Calculated properties

DFT-PBEsol predicts that GaHRbSb (P3m1, no. 156) has a hole mass (harmonic mean over directions) of 0.105 m_e, a shear modulus (Hill average) of 17.33 GPa, a Young's modulus (Hill average) of 42.87 GPa, an elastic constant C11 of 72.09 GPa and an elastic constant C12 of 20.77 GPa. DFT (LDA) predicts that In3GaTe2Se2 (Pm) (remark: doubtful: the gap is so narrow that the bands may be inverted) has a hole mass (harmonic mean over directions) of 0.119 m_e. DFT-r2SCAN gives GaHg<sub>2</sub>NaO<sub>4</sub> (I-42m, no. 121) a hole mass (harmonic mean over directions) of 0.327 m_e. DFT-r2SCAN predicts that Cs3AlGa2Bi3H3 (R3) has a hole mass (harmonic mean over directions) of 0.054 m_e, a shear modulus (Hill average) of 14.55 GPa, a Young's modulus (Hill average) of 36.27 GPa, an energy of mixing from CsGaBiH and CsAlBiH in the P3m1 structure of 1.890 meV/atom, a Poisson's ratio (Hill average) of 0.247 and a longitudinal speed of sound in a polycrystal of 2.812 km/s. DFT-PBEsol predicts that LiRbTe<sub>2</sub>Zn (I-4m2, no. 119) (remark: doubtful: it relaxed to a cell whose proportions differ from the given one's by over 8%) has a hole mass (harmonic mean over directions) of 0.448 m_e. DFT-PBEsol predicts that HfO<sub>8</sub>SnZr<sub>2</sub> (P-42m, no. 111) (remark: doubtful: two programs disagree under PBEsol) has a hole mass (harmonic mean over directions) of 2.902 m_e. DFT-PBEsol predicts that Se<sub>2</sub>Zr (Pca2<sub>1</sub>, no. 29) has a hole mass (harmonic mean over directions) of 0.267 m_e. rev-vdW-DF2 gives a nanosheet of Cl<sub>2</sub>PtTe (P-1, no. 2) (layer count 1) (remark: doubtful) a hole mass (harmonic mean over directions) of 1.688 m_e. r2SCAN+D3(BJ) predicts that a nanosheet of Br<sub>2</sub>NbO (P-1, no. 2) (layer count 1) (remark: doubtful) has a hole mass (harmonic mean over directions) of 4.527 m_e. DFT-r2SCAN gives AlAs<sub>4</sub>BGa<sub>4</sub>Sb<sub>2</sub> (Cm, no. 8) a hole mass (harmonic mean over directions) of 0.132 m_e, a shear modulus (Hill average) of 48.16 GPa, a Young's modulus (Hill average) of 118.1 GPa, an energy of mixing from Ga2BAs2Sb and Ga2AlAs2Sb in the Imm2 structure of 19.30 meV/atom, a Poisson's ratio (Hill average) of 0.226 and a Vickers hardness (empirical estimate) of 7.273 GPa. DFT-r2SCAN predicts that Ag<sub>3</sub>AuCa<sub>2</sub>S<sub>8</sub>Si<sub>2</sub> (P2, no. 3) has a hole mass (harmonic mean over directions) of 0.963 m_e and a median energy of the optical transitions of 5.940 eV. SCAN+rVV10 predicts that Pb2TiRuO6 (Pm) (remark: doubtful: the gap is so narrow that the bands may be inverted) has a hole mass (harmonic mean over directions) of 1.916 m_e. DFT-r2SCAN gives H2MgHgO2F2 (Pm) (remark: doubtful) a hole mass (harmonic mean over directions) of 2.172 m_e. DFT (LDA) gives Ag<sub>4</sub>AuCuTe<sub>8</sub>V<sub>2</sub> (I-4m2, no. 119) a hole mass (harmonic mean over directions) of 0.359 m_e and an energy of mixing from Ag2CuVTe4 and Ag2AuVTe4 in the P-42m structure of 1.780 meV/atom. DFT-r2SCAN gives Cu2GaBS4 (Ama2) (remark: doubtful: the gap is so narrow that the bands may be inverted) a hole mass (harmonic mean over directions) of 0.530 m_e. DFT-r2SCAN predicts that H<sub>4</sub>PdRb<sub>2</sub> (P4<sub>2</sub>/mnm, no. 136) (remark: doubtful) has a hole mass (harmonic mean over directions) of 9.014 m_e. sX-LDA gives Be<sub>3</sub>SSe<sub>2</sub> (C2/m, no. 12) a hole mass (harmonic mean over directions) of 0.523 m_e. HLE17 gives BrClCs<sub>2</sub>O<sub>6</sub>U<sub>2</sub> (Pm, no. 6) (remark: doubtful) a hole mass (harmonic mean over directions) of 2.556 m_e. GAM predicts that Br<sub>4</sub>I<sub>2</sub>K<sub>2</sub>Te (C2/m, no. 12) has a hole mass (harmonic mean over directions) of 1.512 m_e. DFT-PBEsol predicts that AsBa<sub>2</sub>SbZn (P2<sub>1</sub>/m, no. 11) (remark: doubtful: the gap is so narrow that the bands may be inverted) has a hole mass (harmonic mean over directions) of 0.168 m_e. rev-vdW-DF2 predicts that W3Se2S3Te (Cm) has a hole mass (harmonic mean over directions) of 0.892 m_e and an energy of mixing from W3Se5Te and W3S5Te in the Cm structure of -3.327 meV/atom. DFT-r2SCAN predicts that Hg<sub>2</sub>InRbTe<sub>4</sub> (I222, no. 23) has a hole mass (harmonic mean over directions) of 1.123 m_e. OFR2 gives AlAs<sub>4</sub>In<sub>4</sub>P (I-4m2, no. 119) a hole mass (harmonic mean over directions) of 0.077 m_e. GLLB-SC gives Cl<sub>6</sub>GeScTl (P312, no. 149) a hole mass (harmonic mean over directions) of 3.503 m_e.